Simulation summary

crystal & symmetry & system & theory & surface formation energy of the most stable termination of the (001) facet at the upper limit of the carbon chemical potential [J/m^2] \\
\hline
V2SiC & P63/mmc, #194 & face: (0 0 1), rich: C & r2SCAN meta-GGA & 2.88 \\